1. α-Al2O3 (space group R-3c), La on Al's site next to Zn on Al's site, charge 0, spin 1/2, about C1 symmetry, nucleus: O with 4 Al at 1.85 to 1.98 Å, 2.54 Å from the atom with the most spin: DD-PBE0 on HSE06 geometries ¹⁷O isotropic hyperfine coupling constant -5.25 MHz, uniaxial hyperfine constant b of the oxygen-17 nucleus (A∥ = a + 2b) -5.33 MHz, electric quadrupole interaction constant eQV_zz/h of O-17 2.27 MHz, Voronoi spin population of the atom 0.027 electrons
2. monoclinic HfO2 (space group P2_1/c, no. 14), complex formed by a substitutional Sc impurity at the Hf site and a substitutional S impurity at the O site, charge 0, spin 1/2, on the O site with 3 Hf at a mean 2.08 Å, about C1 symmetry, nucleus: O with 3 Hf at 2.08 to 2.15 Å, 2.99 Å from the atom with the most spin: HSE06 (remark: this charge is never the stable one) ¹⁷O isotropic hyperfine coupling constant -7.41 MHz, uniaxial hyperfine constant b of the oxygen-17 nucleus (A∥ = a + 2b) -4.20 MHz, electric quadrupole interaction constant eQV_zz/h of O-17 1.85 MHz, electric field gradient asymmetry parameter 0.54, Voronoi spin population of the atom 0.028 electrons, spin-up minus spin-down s occupation in the atom's PAW sphere 0.001 electrons